Computed values

compound  space group  system  method  result
ZnMg4O5  R-3m  ε_biax = -3% in the (10-10) plane  DFT-PBE  electron effective mass m* 0.38 mₑ
ZnCd5S6  P3m1  -  DFT-PBE  computed minimum direct energy gap 1.072 eV
VPtTe4  P2/m  -0.75% uniaxial strain along [001]  PBE+D3(BJ)  electronic DOS in a window of about ±0.2 eV centered on the Fermi energy 0.594 states/eV per atom; near-E_F spin polarization 46.15 %; max. atomic spin moment m_s 1.614 μB; E_strained − E_unstrained 0.267 meV atom⁻¹; σ (uniaxial, tension positive) -0.359 GPa
PtTi3Si4  Pm  uniaxially strained by +2% along [001]  DFT-PBEsol  lattice parameter a 4.896 Å; b lattice parameter 3.689 Å; lattice parameter c 6.457 Å; mass density 6.425 g/cm³; average nearest-neighbor distance 2.457 Å; distance from titanium to the closest atom in its first coordination shell 2.486 Å